Calculated properties

We ran transition-state theory on r²SCAN+rVV10 on Cu adatom on Cu(110), ε_biax = −1.5% (remark: not checked against measurements) and found that its hopping rate per path in the easiest direction at 25 °C is 7e+06 s⁻¹, its hopping rate per path in the easiest direction at 100 °C is 9.2e+07 s⁻¹, its hopping rate per path in the easiest direction at 250 °C is 1.7e+09 s⁻¹ and its hopping rate per path in the easiest direction at 400 °C is 8.8e+09 s⁻¹.